compound & symmetry & method & remark & energy of mixing from CaHfO2F2 and SrHfO2F2 in the R3m structure [meV/atom] \\
\hline
SrCaHf₂O₄F₄ & Pm & DFT (LDA) & doubtful: it includes the strain energy of another functional's geometry & 2.572 \\